DFT results

When orthorhombic Li3TiF8 in Cmcm is calculated with r²SCAN, the spin splitting between the valence band edges is 0.05 eV and the CBM offset between the two spin channels is 3.22 eV. We ran r²SCAN on tetragonal cerium oxytelluride (Ce2O2Te) in I4/mmm and found that its spin splitting between the valence band edges is 1.51 eV and its CBM offset between the two spin channels is 0.56 eV.